[rev-vdW-DF2] elementary step SiH(CH3)3* → Si(CH3)3* + H* on Mo(110) precovered with 2.3 cyclopentadienyl groups per nm², 1.75 nm² cell (remark: this method missed its lab check on clean surfaces' barriers; the clean surface's value is doubtful; the clean surface's cell may differ in width): transition-state energy relative to that on the clean surface, both referenced to the gas phase = -0.36 eV
[rev-vdW-DF2] decomposition of adsorbed Ru(CH2CHCHCH2)(CO)3 to adsorbed Ru(CH2CHCHCH2)(CO)2 and adsorbed CO on Ru(0001) with 10.1 preadsorbed O atoms per nm², 1.59 nm² cell (remark: this method missed its lab check on clean surfaces' barriers; the barrier may be too high, as the path starts above the reactants' lowest state; the saddle has no imaginary mode on a rigid slab; it binds differently on the clean surface): transition-state energy relative to that on the clean surface, both referenced to the gas phase = 2.43 eV
[RPBE//rev-vdW-DF2] reaction Rh(EtCp)(cod)* → Rh(EtCp)* + cod* on Rh(211) precovered with 11.2 H per nm², 1.78 nm² cell, cod: 1,5-cyclooctadiene (remark: the barrier may be too high, as the path starts above the reactants' lowest state; a lower path, on which other bonds change too, may exist; the clean surface was searched harder than the layer; DFT didn't follow the whole path; the clean surface's value is doubtful; it binds differently on the clean surface): transition-state energy relative to that on the clean surface, both referenced to the gas phase = 2.30 eV